Computed values

## 4H-silicon carbide, fluorine-beryllium pair (F_i–Be_Si), 4H polytype, -1 charge state, C1 symmetry
RPBE at r2SCAN's lattice results
bond length r(F–C) in the defect centre: 1.459 Å
bond length r(Be–F) in the defect centre: 1.559 Å